{"compound": "FeCo4Pt", "space_group": "P6/mmm", "system": "+1.5% shear strain between [0001] and [11-20]", "method": "r2SCAN", "net magnetic moment μ [Bohr magnetons per atom]": 1.8}
{"compound": "intermetallic FeRhAl2", "space_group": "P4/mmm, No. 123", "method": "HSE06", "net magnetic moment μ [Bohr magnetons per atom]": 0.1}
{"compound": "YFeO3", "space_group": "P4mm", "method": "HSE06", "remark": "not the ground state", "net magnetic moment μ [Bohr magnetons per atom]": 1.0}
{"compound": "intermetallic MgZrIrCo", "space_group": "P-43m, No. 215", "method": "MS2", "net magnetic moment μ [Bohr magnetons per atom]": 0.2}
{"compound": "V2Zr2S5Se3", "space_group": "Pm, No. 6", "method": "r2SCAN+D3(BJ)", "net magnetic moment μ [Bohr magnetons per atom]": 0.2}
{"compound": "MnIr3O8 (manganese iridium oxide)", "space_group": "R-3m, No. 166", "system": "uniaxially strained by +1% along [11-20]", "method": "LDA", "net magnetic moment μ [Bohr magnetons per atom]": 0.2}
{"compound": "Fe", "space_group": "Fm-3m, No. 225", "system": "uniaxially strained by +1.5% along [111]", "measured": "unstrained Fe (bcc, Im-3m): saturation moment per atom 2.2 μB", "method": "PBEsol", "remark": "doubtful", "net magnetic moment μ [Bohr magnetons per atom]": 0.4}
{"compound": "intermetallic Fe2Ni5Pd5", "space_group": "Pmm2, No. 25", "system": "Pmm2 atomic arrangement with 38% mixed pairs", "method": "BEEF-vdW", "net magnetic moment μ [Bohr magnetons per atom]": 0.9}
{"compound": "MnFeGe2 (manganese iron germanide)", "space_group": "P4/mmm, No. 123", "system": "under biaxial strain of -0.75% in the (100) plane", "method": "PBEsol", "net magnetic moment μ [Bohr magnetons per atom]": 0.2}
{"compound": "Ni2VPO7", "space_group": "Cm, No. 8", "system": "up-up-down spin configuration", "method": "PBEsol+U", "net magnetic moment μ [Bohr magnetons per atom]": 0.1}
{"compound": "MnCu3Te4 (manganese copper telluride)", "space_group": "P-42m, No. 111", "system": "keeping the MnFe3Te4 lattice", "method": "r2SCAN", "net magnetic moment μ [Bohr magnetons per atom]": 0.3}
{"compound": "CrMoB4 (chromium molybdenum boride)", "space_group": "P6/mmm, No. 191", "method": "r2SCAN+SOC", "net magnetic moment μ [Bohr magnetons per atom]": 0.3}
{"compound": "Sc2FeC2", "space_group": "C2/m", "method": "r2SCAN", "net magnetic moment μ [Bohr magnetons per atom]": 0.3}
{"compound": "intermetallic CrPt", "space_group": "Pmma, No. 51", "method": "WC", "net magnetic moment μ [Bohr magnetons per atom]": 0.0}
{"compound": "VTi3S4Te4", "space_group": "P3m1, No. 156", "system": "keeping the VSn3S4Te4 lattice", "method": "r2SCAN+rVV10", "net magnetic moment μ [Bohr magnetons per atom]": 0.1}
{"compound": "intermetallic WCrPt2", "space_group": "Cmmm, No. 65", "method": "PBEsol", "remark": "not the ground state", "net magnetic moment μ [Bohr magnetons per atom]": 0.4}
{"compound": "intermetallic CrAu5", "space_group": "Pm, No. 6", "method": "r2SCAN", "net magnetic moment μ [Bohr magnetons per atom]": 0.0}
{"compound": "LaCrC2", "space_group": "Amm2", "system": "spins parallel", "method": "PBEsol", "net magnetic moment μ [Bohr magnetons per atom]": 0.3}
{"compound": "intermetallic FeZn6", "space_group": "Fm-3m, No. 225", "system": "FM state", "method": "r2SCAN", "net magnetic moment μ [Bohr magnetons per atom]": 0.2}
{"compound": "Rb2MnBr4 (rubidium manganese bromide)", "space_group": "I4/mmm, No. 139", "method": "LDA", "remark": "not the ground state", "net magnetic moment μ [Bohr magnetons per atom]": 0.7}
{"compound": "intermetallic LaCo", "space_group": "P6_3/mmc, No. 194", "system": "+1% equibiaxial strain in (0001), other strain components zero", "method": "PBEsol", "remark": "doubtful", "net magnetic moment μ [Bohr magnetons per atom]": 0.3}
{"compound": "CsVAs2O7", "space_group": "C2, No. 5", "system": "under biaxial strain of +1.5% in the (010) plane", "method": "HSE06", "net magnetic moment μ [Bohr magnetons per atom]": 0.2}
{"compound": "intermetallic TiCo2Al2", "space_group": "R3m, No. 160", "system": "-3% [0001] uniaxial strain, lateral dimensions fixed", "method": "r2SCAN", "net magnetic moment μ [Bohr magnetons per atom]": 0.4}
{"compound": "CsErS2 (cesium erbium sulfide)", "space_group": "P6_3/mmc, No. 194", "method": "HISS", "remark": "not the ground state", "net magnetic moment μ [Bohr magnetons per atom]": 0.8}